Computed values

Ge2SeTe, sheet, +2% uniaxial strain in its plane, at right angles to a shortest lattice vector
functional: GLLB-SC
directional harmonic mean hole mass ⟨1/m<sub>h</sub>*⟩⁻¹: 0.198 m_e

orthorhombic Hf<sub>2</sub>ScKO<sub>6</sub> (space group Pmm2, no. 25)
functional: r2SCAN
remark: doubtful
directional harmonic mean hole mass ⟨1/m<sub>h</sub>*⟩⁻¹: 2.202 m_e

CsAuAgCl3 (space group Ama2), +3.6% biaxial strain in the (001) plane, other dimensions held
functional: BLYP
directional harmonic mean hole mass ⟨1/m<sub>h</sub>*⟩⁻¹: 4.275 m_e

rhombohedral AlScLa<sub>2</sub>O<sub>6</sub> (space group R-3, no. 148), +1.6% biaxial strain in the (0001) plane
functional: LDA
directional harmonic mean hole mass ⟨1/m<sub>h</sub>*⟩⁻¹: 0.988 m_e

monoclinic Ga<sub>3</sub>LuO<sub>6</sub> (space group Cm, no. 8)
functional: revPBE
remark: doubtful
directional harmonic mean hole mass ⟨1/m<sub>h</sub>*⟩⁻¹: 1.666 m_e

PbSi4C5 (space group R3m)
functional: r2SCAN
directional harmonic mean hole mass ⟨1/m<sub>h</sub>*⟩⁻¹: 0.618 m_e

Ge8S3Se3Te2 (space group Pm)
functional: rev-vdW-DF2
directional harmonic mean hole mass ⟨1/m<sub>h</sub>*⟩⁻¹: 0.308 m_e

cubic Pt<sub>3</sub>PdTi<sub>4</sub>Si<sub>4</sub> (space group P-43m, no. 215)
functional: PBEsol
remark: doubtful
directional harmonic mean hole mass ⟨1/m<sub>h</sub>*⟩⁻¹: 0.797 m_e

orthorhombic Li<sub>2</sub>AgF<sub>3</sub> (space group Immm, no. 71), at 4.5 GPa
functional: PBE+D4
directional harmonic mean hole mass ⟨1/m<sub>h</sub>*⟩⁻¹: 1.356 m_e

trigonal Mo<sub>2</sub>SSe<sub>3</sub> (space group P3m1, no. 156), +3.6% uniaxial strain along [0001], other dimensions held
functional: GFN1-xTB (tight binding)
remark: doubtful: it relaxed to a cell whose proportions differ from the given one's by over 8%
directional harmonic mean hole mass ⟨1/m<sub>h</sub>*⟩⁻¹: 1.712 m_e
strain energy: 4.724 meV/atom
axial stress under uniaxial loading (tensile positive): 1.881 GPa

defect chalcopyrite HgGa2S4 (space group I-4), -1% uniaxial strain along [001]
functional: PBEsol
directional harmonic mean hole mass ⟨1/m<sub>h</sub>*⟩⁻¹: 0.375 m_e
strain energy: 0.258 meV/atom
axial stress under uniaxial loading (tensile positive): -0.332 GPa

In2AlN3 (space group I-4m2)
functional: GLLB-SC
directional harmonic mean hole mass ⟨1/m<sub>h</sub>*⟩⁻¹: 0.241 m_e